{"formula": "Rh4YSi6", "sg": "I-42m, #121", "xc": "PET-OMat-S (machine-learned potential)", "bulk modulus [GPa]": 152}
{"formula": "NiCo2Fe3Mn6", "sg": "Cc, #9", "xc": "MEAM (force field)", "bulk modulus [GPa]": 163}
{"formula": "PtNi3Co4", "sg": "P2/m, #10", "xc": "SevenNet-l3i5 (machine-learned potential)", "bulk modulus [GPa]": 230}
{"formula": "Al4Mo3", "sg": "I4/mmm, #139", "xc": "PET-OMat-S (machine-learned potential)", "bulk modulus [GPa]": 154}
{"formula": "NiCo4RhPt2", "sg": "P4/mmm, #123", "xc": "r2SCAN", "bulk modulus [GPa]": 213}
{"formula": "In2CdO4", "sg": "R3m, #160", "xc": "HSE06", "bulk modulus [GPa]": 148}
{"formula": "HfTa3", "sg": "Fm-3m", "xc": "PBEsol", "bulk modulus [GPa]": 176}
{"formula": "Ni3B2", "sg": "Immm, #71", "xc": "PET-OMat-S (machine-learned potential)", "bulk modulus [GPa]": 244}
{"formula": "Ca4SbS2Cl", "sg": "I4/mmm, #139", "xc": "HSE06", "bulk modulus [GPa]": 45}
{"formula": "RuCu5Pd3", "sg": "Imm2", "xc": "SevenNet-0 (machine-learned potential)", "bulk modulus [GPa]": 153}
{"formula": "Pb2SnSr3Ba3Ge3", "sg": "C2, #5", "xc": "PBEsol", "bulk modulus [GPa]": 34}
{"formula": "CoRhMo2", "sg": "P4/mmm, #123", "xc": "LDA", "bulk modulus [GPa]": 316}
{"formula": "GaCo2PtSc4", "sg": "R-3m, #166", "xc": "PET-OMat-S (machine-learned potential)", "bulk modulus [GPa]": 105}
{"formula": "NbTe", "sg": "P63/mmc, #194", "xc": "PBEsol", "bulk modulus [GPa]": 130}
{"formula": "Zn2Hg2MgTe5", "sg": "R3m, #160", "case": "R3m atomic arrangement with 36% mixed pairs", "xc": "PET-OMat-S (machine-learned potential)", "bulk modulus [GPa]": 36}
{"formula": "Al2Se3S2", "sg": "Cm, #8", "xc": "r2SCAN", "bulk modulus [GPa]": 23}
{"formula": "LiLuTe2", "sg": "R-3m", "xc": "PET-OMAD-S+D3(BJ) (machine-learned potential)", "bulk modulus [GPa]": 43}
{"formula": "Hg2MgTe3", "sg": "Cc, #9", "xc": "SevenNet-0 (machine-learned potential)", "bulk modulus [GPa]": 34}
{"formula": "RuTaK2O6", "sg": "Fm-3m, #225", "xc": "PBEsol", "remark": "not the ground state; doubtful", "bulk modulus [GPa]": 195}
{"formula": "CrRb3H6", "sg": "Fm-3m, #225", "xc": "LDA", "bulk modulus [GPa]": 29}
{"formula": "In6ScCa", "sg": "P4/mmm, #123", "xc": "PET-OMat-S (machine-learned potential)", "bulk modulus [GPa]": 44}
{"formula": "Ba3MnO4", "sg": "R-3c", "xc": "PET-OMat-S (machine-learned potential)", "bulk modulus [GPa]": 66}
{"formula": "Ag2AuSe2", "sg": "C2/m, #12", "xc": "PET-OMat-S (machine-learned potential)", "remark": "doubtful: it relaxed to a cell whose proportions differ from the given one's by over 8%", "bulk modulus [GPa]": 13}
{"formula": "bct Sn", "sg": "I4/mmm, #139", "xc": "LDA", "bulk modulus [GPa]": 57, "measured": "bulk modulus = 56.65 GPa (body-centered tetragonal, high-pressure phase, extrapolated to zero pressure, diamond anvil XRD)"}